AlGaP$_2$ (space group P-4m2) was studied in derived from a search for surface states (r²SCAN) (remark: may differ on a face or cut of like energy), where its share of the crystal's semilocal gap that the face keeps equals 76 %.